Simulation summary

MnAu7 (I4/mmm, no. 139) by BEEF-vdW -> net moment 0.00 μB/atom
Ta2Mo4C3 (C2/m, no. 12), C2/m order with 50% unlike pairs by PET-OMat-S (machine-learned potential) -> volume 13.0 Å³/atom